formula, symmetry, functional, remark, highest Γ-point phonon frequency [1/cm]
ScMnF5, C2/c, PBEsol, without LO-TO splitting, 582
TaAu2, "Immm, orthorhombic", vdW-DF3-opt1, without LO-TO splitting, 158